DFT results

According to rev-vdW-DF2, CH2 on Al-terminated gamma-TiAl(110) has a total net Bader charge summed over the adsorbate atoms of -1.48 e, a work-function difference between the surface with and without the adsorbate, one adsorbate per 1.37 nm² of -0.16 eV and a top harmonic vibrational frequency of the adsorbed species of 2977 cm^-1.
According to rev-vdW-DF2, H2 adsorbed on Cl-precovered Mo(110) with 8.9 Cl atoms per nm² (1.12 nm² cell) has a total net Bader charge summed over the adsorbate atoms of 0.00 e, a Δφ on adsorption of -0.03 eV and a top harmonic vibrational frequency of the adsorbed species of 4282 cm^-1.
At the rev-vdW-DF2 level, Ta(N(CH3)2)(ads) on Al3Ta(110) with outermost Al layer shows a total net Bader charge summed over the adsorbate atoms of -0.55 e, a work-function difference between the surface with and without the adsorbate, one adsorbate per 1.4 nm² of -0.28 eV and a top harmonic vibrational frequency of the adsorbed species of 2999 cm^-1.
At the r2SCAN+rVV10 level, H2O adsorbed on the bare (111) facet of Ir (coverage 0.98 per nm², intact) shows a q_ads (Bader, net) of 0.09 e and a ΔΦ of -0.61 eV.